DFT results

According to PBEsol, Ag substituting for Cu in IrCu2Al4 (Cmmm) (12.5% Ag) has a DOS within ~0.4 eV of E_F of 0.224 states/eV per atom.